First-principles data

CaSn(PO4)2 in P-3, No. 147 by DFT-r2SCAN -> band gap pressure coefficient 79.8 meV/GPa, calculated slope of E_g versus the natural logarithm of volume -4.77 eV, calculated volume deformation potential of the minimum direct band gap -3.83 eV, bulk modulus of elasticity 59.7 GPa
Sm3WO6(BO3) in P63, No. 173 by DFT-r2SCAN (remark: 4f levels left out) -> band gap pressure coefficient 4.7 meV/GPa, calculated slope of E_g versus the natural logarithm of volume -0.65 eV, calculated volume deformation potential of the minimum direct band gap -0.40 eV, bulk modulus of elasticity 139 GPa